Simulation summary

When orthorhombic La3Au4Ge4 [Immm] is calculated with r2SCAN meta-GGA, the calculated density is 10.20 g/cm3, the formation energy with respect to competing phases is 39 meV/atom, the E_coh is 4.50 eV atom⁻¹ and the DOS(EF) is 0.26 per eV per atom. We ran r2SCAN meta-GGA on BaFeO3 [R3m] and found that its calculated density is 6.16 g/cm3, its formation energy with respect to competing phases is -61 meV/atom and its E_coh is 5.31 eV atom⁻¹. In experiments on BaFeO3 (perovskite type), the density is 6.303 g/cm³ (X-ray cell volume). When Li2CdCl4 [Imma] is calculated with r2SCAN+rVV10, the calculated density is 3.02 g/cm3, the formation energy with respect to competing phases is 5 meV/atom and the E_coh is 3.23 eV atom⁻¹. When tetragonal Tm5Pd2Sb [I4/mcm] is calculated with r2SCAN meta-GGA, the calculated density is 10.09 g/cm3 and the DOS(EF) is 0.51 per eV per atom. We ran DFT (PBEsol) on tetragonal BaHfN2 [P4/nmm] and found that its calculated density is 8.15 g/cm3. When hexagonal NbRh3 [P63/mmc] is calculated with DFT (PBE), the calculated density is 11.31 g/cm3, the formation energy with respect to competing phases is 13 meV/atom, the E_coh is 6.57 eV atom⁻¹ and the DOS(EF) is 0.66 per eV per atom. We ran r2SCAN meta-GGA on rhombohedral Ti3As2S6 [R-3m] and found that its calculated density is 3.44 g/cm3, its formation energy with respect to competing phases is 4 meV/atom, its E_coh is 4.63 eV atom⁻¹ and its DOS(EF) is 0.08 per eV per atom. We ran r2SCAN meta-GGA on tetragonal RbPmF4 [P4/mmm] and found that its calculated density is 4.92 g/cm3 and its formation energy with respect to competing phases is 34 meV/atom. We ran r2SCAN meta-GGA on monoclinic K2Cu9S6 [Pm] and found that its calculated density is 4.85 g/cm3, its E_coh is 3.65 eV atom⁻¹ and its DOS(EF) is 0.374 per eV per atom. When ThCr2Si2-type BaRu2As2 (spin-restricted) is calculated with r2SCAN meta-GGA, the calculated density is 7.57 g/cm3, the E_coh is 4.89 eV atom⁻¹ and the DOS(EF) is 0.34 per eV per atom. We ran BEEF-vdW on tetragonal Sc4MgNi2Pd2 [I4/mmm] and found that its calculated density is 5.53 g/cm3 and its DOS(EF) is 0.76 per eV per atom. We ran r2SCAN meta-GGA on D023 ZrAl3 [I4/mmm] and found that its calculated density is 4.15 g/cm3, its formation energy with respect to competing phases is -70 meV/atom, its E_coh is 4.64 eV atom⁻¹ and its DOS(EF) is 0.24 per eV per atom. In experiments on it, the density is 4.1 g/cm³ (tetragonal). We ran r2SCAN meta-GGA on cubic LaAcAl2O6 [Fm-3m] and found that its calculated density is 7.65 g/cm3, its formation energy with respect to competing phases is 7 meV/atom and its E_coh is 6.77 eV atom⁻¹. We ran vdW-DF3-opt2 on monoclinic PdS6Cl2 [P21/c] and found that its calculated density is 2.60 g/cm3 and its formation energy with respect to competing phases is 33 meV/atom. When orthorhombic BiCd2O2(PO4) [Pnma] is calculated with r2SCAN meta-GGA, the calculated density is 6.50 g/cm3, the formation energy with respect to competing phases is -16 meV/atom and the E_coh is 4.28 eV atom⁻¹. We ran r2SCAN meta-GGA on monoclinic LiBeSi3N5 [P21] and found that its calculated density is 3.14 g/cm3, its formation energy with respect to competing phases is 37 meV/atom and its E_coh is 5.65 eV atom⁻¹. We ran r2SCAN meta-GGA on tetragonal Ni5Al3Si7 [I-4m2] and found that its calculated density is 4.74 g/cm3, its E_coh is 4.94 eV atom⁻¹ and its DOS(EF) is 0.20 per eV per atom. We ran r2SCAN meta-GGA on orthorhombic TaON [Pca21] and found that its calculated density is 11.23 g/cm3, its formation energy with respect to competing phases is 60 meV/atom and its E_coh is 7.31 eV atom⁻¹. We ran r2SCAN meta-GGA on rhombohedral Bi2CuFeO6 [R3] and found that its calculated density is 8.76 g/cm3, its formation energy with respect to competing phases is 26 meV/atom and its E_coh is 4.23 eV atom⁻¹. When alpha-K2TaF7 is calculated with r2SCAN meta-GGA, the calculated density is 4.18 g/cm3, the formation energy with respect to competing phases is -32 meV/atom and the E_coh is 5.05 eV atom⁻¹. When α-ZrNBr is calculated with r2SCAN+rVV10, the calculated density is 4.77 g/cm3, the formation energy with respect to competing phases is 43 meV/atom and the E_coh is 5.99 eV atom⁻¹. When tetragonal Mg2SnSe4 [I-4] is calculated with r2SCAN+rVV10, the calculated density is 4.17 g/cm3 and the E_coh is 3.53 eV atom⁻¹. We ran r2SCAN+rVV10 on cubic YbAuBi [F-43m] and found that its calculated density is 12.08 g/cm3, its formation energy with respect to competing phases is -64 meV/atom, its E_coh is 3.67 eV atom⁻¹ and its DOS(EF) is 0.20 per eV per atom. We ran r2SCAN+rVV10 on Cd2OF2 [P-3m1] and found that its calculated density is 7.16 g/cm3, its formation energy with respect to competing phases is 63 meV/atom and its E_coh is 3.44 eV atom⁻¹. When orthorhombic BaYPd2 [Pmmn] is calculated with r2SCAN meta-GGA, the calculated density is 6.75 g/cm3, the formation energy with respect to competing phases is 43 meV/atom, the E_coh is 4.30 eV atom⁻¹ and the DOS(EF) is 0.68 per eV per atom. When monoclinic Y(TeO3)F [P21/m] is calculated with r2SCAN+rVV10, the calculated density is 4.51 g/cm3, the formation energy with respect to competing phases is 57 meV/atom and the E_coh is 5.41 eV atom⁻¹. We ran r2SCAN meta-GGA on tetragonal CaNiN [P42/mmc] and found that its calculated density is 4.28 g/cm3 and its E_coh is 4.60 eV atom⁻¹. We ran r2SCAN meta-GGA on Y2O3 [R-3c] and found that its calculated density is 5.15 g/cm3, its formation energy with respect to competing phases is 50 meV/atom and its E_coh is 7.17 eV atom⁻¹. As measured, Y2O3 (Ia-3) has a density of 5.01 g/cm³ (theoretical density) and a cohesive energy of 6.92 eV per atom. We ran r2SCAN meta-GGA on tetragonal Ti2CuCd [P4/mmm] and found that its calculated density is 6.86 g/cm3, its formation energy with respect to competing phases is 51 meV/atom, its E_coh is 3.63 eV atom⁻¹ and its DOS(EF) is 0.73 per eV per atom. We ran r2SCAN meta-GGA on rhombohedral Tl2CuRhCl6 [R3] and found that its calculated density is 5.29 g/cm3, its formation energy with respect to competing phases is -3 meV/atom and its E_coh is 3.09 eV atom⁻¹. We ran r2SCAN meta-GGA on monoclinic YNbO4 and found that its calculated density is 5.53 g/cm3, its formation energy with respect to competing phases is -113 meV/atom and its E_coh is 7.12 eV atom⁻¹. Measurements on it find a density of 5.57 g/cm³ (β-fergusonite, calculated from cell). We ran r2SCAN+rVV10 on tetragonal SrSnAs2 [I4/mcm] and found that its calculated density is 5.72 g/cm3, its formation energy with respect to competing phases is 25 meV/atom and its E_coh is 3.63 eV atom⁻¹.